According to BEEF-vdW, Ti2TaFe(110) surface in #123 (10.5 Å thick film) (remark: doubtful: it includes the strain energy of another functional's geometry) has a surface energy per unit area of 2.27 J/m². At the DFT-r2SCAN level, CoCu3Al4(110) surface in #123 (4.1 Å thick film) shows a surface energy per unit area of 1.38 J/m². According to MACE-MPA-0 (machine-learned potential), the (110) surface of ScPd2Pb in Fm-3m (9.3 Å film) has a surface energy per unit area of 0.78 J/m². At the WC level, YLuO3(11-20) surface in #161 (11.4 Å thick film) (remark: doubtful: it includes the strain energy of another functional's geometry) shows a surface energy per unit area of 1.45 J/m². At the DFT-HSE06 level, AuCrTe2(10-10) surface in #166 (5.7 Å thick film) (remark: doubtful: it includes the strain energy of another functional's geometry) shows a surface energy per unit area of 0.51 J/m². At the HISS level, ordered Mg0.5Cd0.5O(100) surface in #59 (9.4 Å thick film) (remark: doubtful: it includes the strain energy of another functional's geometry) shows a surface energy per unit area of 1.78 J/m². At the PET-OMat-S (machine-learned potential) level, MgPbF6(11-20) surface in #148 (5.3 Å thick film) shows a surface energy per unit area of 0.58 J/m². At the r²SCAN+rVV10 level, the (110) surface of Ti2Ag5 in I4/mmm (10.2 Å film) (remark: doubtful: it includes the strain energy of another functional's geometry) shows a surface energy per unit area of 1.70 J/m².